Calculated properties

Task: estimate the HSE result for the Ni_Zn defect in zinc orthosilicate-II (1 of 8 replaced) (remark: doubtful: it includes the strain energy of another functional's geometry).
Answer: substitution energy 0.74 eV

Q: What does r²SCAN give for a neutral Ti-on-Zr antisite in Zr2Ti3C5 in R-3m (40-atom cell, from the pure elements)?
A: The defect formation energy is 0.07 eV.

Q: What does PBEsol+SOC give for the (100) surface of NiYb2BaO5 in Immm (d_slab = 3.7 Å) (remark: 4f moments left out)?
A: The net moment is 0.22 μB per atom.

Task: estimate the SOGGA result for Te substituting for Cl in Ag2ClF2 in Fddd (1 in 6) (remark: doubtful: it includes the strain energy of another functional's geometry).
Answer: substitution energy 0.64 eV

Q: What does HISS give for the (100) surface of AlTaB in Cmcm (d_slab = 9.9 Å)?
A: The work function is 4.51 eV.

Task: estimate the HSE result for the (11-20) surface of InB3N4 in P3m1 (5.5 Å film) (remark: doubtful: the cells may differ in a second way, such as a distortion that only some of them made, so their differences needn't come from the stated change).
Answer: ionization potential 5.63 eV

Q: What does HSE give for Sc5SeS5 in P-1?
A: The density of states within about 0.4 eV of the Fermi level is 0.290 states/eV per atom.

Task: estimate the PBEsol+SOC result for the (100) surface of FePt3 in I4/mmm (3.9 Å film).
Answer: calculated band gap 0.00 eV

Task: estimate the HSE result for the (101) surface of Rb4SSe in P4/mmm (d_slab = 18.0 Å).
Answer: calculated smallest direct gap 2.567 eV

Q: What does EV93 give for TiC2O6 in P21/c?
A: The mean electronic relative permittivity is 4.045 and the long-wavelength refractive index (mean over directions) is 2.011.

Task: estimate the v2-sregTM result for the (010) surface of NiCoAs in Pnma (d_slab = 5.2 Å).
Answer: work function 4.71 eV

Task: estimate the HSE result for Cu2Ag2Co3 in I4mm.
Answer: calculated band gap 0.00 eV

Task: estimate the MS1 result for Ga substituting for Ni in Ti2Ni in Fd-3m (1 in 8).
Answer: density of states within about 0.4 eV of the Fermi level 1.163 states/eV per atom

Task: estimate the PET-OMat-S (machine-learned potential) result for the neutral Al_In defect (site 2 of 3) in Al2In3P5 in Cm (relative to the pure elements, supercell of 30 atoms).
Answer: defect formation energy -0.73 eV

Q: What does r²SCAN give for the (11-20) surface of Ni2Cu4Al in R3m (5.1 Å film)?
A: The net moment is 0.13 μB per atom.

Q: What does DD-RSH-CAM give for KCN4HO5 in Cc?
A: The calculated widest gap near the Fermi level is 6.756 eV and the calculated gap between filled and empty levels is 6.756 eV.

Task: estimate the GGA-PBEsol result for the (100) surface of AlInZr2 in I4/mmm (d_slab = 4.3 Å).
Answer: surface energy 1.55 J/m²

Task: estimate the AM05 result for a neutral Cd vacancy (site 1 of 2) in Cd3ZnS4 in Amm2 (32-atom cell) (remark: doubtful).
Answer: net spin moment of the cell 0.325 μB and largest spin moment on one atom 0.045 μB

Task: estimate the HSE result for the (010) surface of Al3InP2As2 in Cm (d_slab = 6.0 Å).
Answer: electron affinity 4.75 eV

Q: What does GGA-PBEsol give for the (001) surface of Mo8NbTa2 in C2/m (d_slab = 20.5 Å)?
A: The work function is 3.87 eV.

Q: What does GGA-PBEsol give for the (11-20) surface of In2TeSe in R-3m (8.5 Å film)?
A: The work function is 4.25 eV.

Task: estimate the GGA-PBEsol result for the (11-20) surface of AlCr4GeC2 in P-6m2 (d_slab = 5.7 Å).
Answer: work function 4.24 eV

Q: What does rev-vdW-DF2 give for the P_Si defect (site 5 of 6) in Sn2Ge2Si3 in P1 (1 of 12 replaced) (remark: doubtful: it includes the strain energy of another functional's geometry)?
A: The substitution energy is 0.10 eV.

Task: estimate the r²SCAN result for the (001) surface of RhPt3In in Cmcm (5.9 Å film).
Answer: surface energy 1.85 J/m²